Computed values

optB88-vdW//rev-vdW-DF2 predicts that the adsorbed Si(CH₃)(OC(CF₃)(CHC(CF₃)(O))) species on the (0001) facet of Ru (remark: the same calculation in rev-vdW-DF2 missed its lab check) has an E_f vs. CH₄(g), SiH₄(g), H₂O(g), HF(g) and H₂(g) of 5.90 eV.